{"compound": "gas-phase dissociative ionization e⁻ + AlMe2(NH2) → AlMe2⁺ + NH2 + 2 e⁻", "method": "PBE0-D3(BJ)//ωB97X-D3(BJ)", "remark": "not checked against measurements", "minimum energy thermochemically required for the reaction at 0 K [eV]": 10.67}
{"compound": "formation of the SiFBr⁺/I⁻ ion pair in electron collisions with free SiFBrI molecules", "method": "ωB97M-V//ωB97X-D3(BJ)", "remark": "not checked against measurements", "minimum energy thermochemically required for the reaction at 0 K [eV]": 8.06}
{"compound": "gas-phase dissociative ionization e⁻ + LaH(OMe)2 → LaH(OMe)⁺ + OCH3 + 2 e⁻", "method": "ωB97M-V//ωB97X-D3(BJ)", "remark": "not checked against measurements", "minimum energy thermochemically required for the reaction at 0 K [eV]": 9.90}
{"compound": "the gas-phase dissociative ionization e⁻ + HfI → Hf⁺ + I + 2 e⁻", "method": "PBE0-D3(BJ)//ωB97X-D3(BJ)", "remark": "not checked against measurements; includes a large, rough spin-orbit shift; an atom's spin-orbit lowering may be too small", "minimum energy thermochemically required for the reaction at 0 K [eV]": 10.04}
{"compound": "process TiCl₂Br₂(g) + e⁻ → TiClBr₂(g) + Cl⁺(g) + 2e⁻", "method": "ωB97M-V//ωB97X-D3(BJ)", "remark": "not checked against measurements", "minimum energy thermochemically required for the reaction at 0 K [eV]": 16.59}
{"compound": "gas-phase ion-pair process e⁻ + FSO₃H → SO₂F⁺ + OH⁻ + e⁻", "system": "parent molecule: fluorosulfonic acid", "method": "ωB97M-V//ωB97X-D3(BJ)", "remark": "not checked against measurements", "minimum energy thermochemically required for the reaction at 0 K [eV]": 12.83}
{"compound": "dissociation of an isolated ScCl₃(CO) molecule into ScCl₂(CO) and Cl⁻ upon capture of a free electron", "method": "CCSD(T)//ωB97X-D3(BJ)", "remark": "not checked against measurements", "minimum energy thermochemically required for the reaction at 0 K [eV]": 1.57}
{"compound": "gas-phase dissociative ionization e⁻ + Ru(allyl)2(cod) → Ru(allyl)(cod) + allyl⁺ + 2 e⁻", "system": "cod: 1,5-cyclooctadiene", "method": "PBE0-D3(BJ)//ωB97X-D3(BJ)", "remark": "not checked against measurements", "minimum energy thermochemically required for the reaction at 0 K [eV]": 10.46}
{"compound": "gas-phase DEA channel Sb(OH)₂ + e⁻ → Sb(OH)⁻ + OH", "method": "ωB97M-V//ωB97X-D3(BJ)", "remark": "not checked against measurements", "minimum energy thermochemically required for the reaction at 0 K [eV]": 2.31}
{"compound": "gas-phase dissociative ionization e⁻ + Zr(MeCp)2(OMe) → Zr(MeCp)2 + OCH3⁺ (rearranged) + 2 e⁻", "method": "ωB97M-V//ωB97X-D3(BJ)", "remark": "not checked against measurements", "minimum energy thermochemically required for the reaction at 0 K [eV]": 11.98}
{"compound": "the gas-phase dissociative electron attachment e⁻ + SiFBr3 → SiFBr2⁻ + Br", "method": "PBE0-D3(BJ)//ωB97X-D3(BJ)", "remark": "not checked against measurements", "minimum energy thermochemically required for the reaction at 0 K [eV]": 1.00}
{"compound": "the gas-phase dissociative ionization e⁻ + GaBr3(py) → GaBr3⁺ + pyridine + 2 e⁻", "system": "py: pyridine", "method": "ωB97M-V//ωB97X-D3(BJ)", "remark": "not checked against measurements", "minimum energy thermochemically required for the reaction at 0 K [eV]": 11.78}